With HSE06 hybrid DFT, we obtain for Ge on Zr's site next to a vacancy of O in monoclinic ZrO2 (P21/c) (charge -1, spin 1/2, on the O site with 3 Zr at a mean 2.09 Å, about C1 symmetry, nucleus: Zr with 6 O at 2.03 to 2.19 Å, 3.5 Å from the atom with the most spin) a quadrupole coupling eQVzz/h of ⁹¹Zr of -67.0 MHz, a field-gradient asymmetry η of 0.36, a net spin on the atom (in its Voronoi cell) of 0.076 electrons, a net s spin on the atom (in its PAW sphere) of 0.007 electrons, a net p spin on the atom (in its PAW sphere) of 0.003 electrons and a net d spin on the atom (in its PAW sphere) of 0.027 electrons.